Computed values

crystal, symmetry, case, method, remark, result
Li4Sr4Bi3Sb, I4mm, -, evGW0@r2SCAN, "doubtful: differences from other cells or methods may come from unequal k-meshes, smearings or other settings", calculated min. direct gap 1.385 eV
ordered CuS0.8Te0.2, "I-4, no. 82", -, HSE06, -, average DOS within approximately ±0.2 eV of the Fermi level 0.548 states/eV per atom
EuGe2-type BaSi2, -, +1.5% biaxial strain parallel to (11-20), HSE06, -, average DOS within approximately ±0.2 eV of the Fermi level 0.194 states/eV per atom; mean Fermi velocity ⟨vF⟩ 6.657 10⁵ m/s
CaSrTi2O6, P4/mmm, -, rigid-ion Morse (force field), -, cell volume per atom 11.7 Å³ per atom